| Formula | Method | Calculated largest energy gap near the Fermi level [eV] | Calculated highest occupied to lowest unoccupied eigenvalue gap [eV] | expt. |
|---|---|---|---|---|
| orthorhombic barium disilicide | HSEsol | 1.147 | 1.147 | band gap 1.3 eV (orthorhombic BaSi2 type, 300 K, indirect) |